DFT results

EAM (force field) gives AlPt in No. 51 an average volume per atom of 15.3 Å³ per atom.
LDA gives CsCaP in No. 129 an average volume per atom of 32.0 Å³ per atom.
rVV10 gives NbSnS2Se2 in No. 187 an average volume per atom of 22.8 Å³ per atom.
HISS gives Cu3PTe4 in No. 215 an average volume per atom of 25.6 Å³ per atom.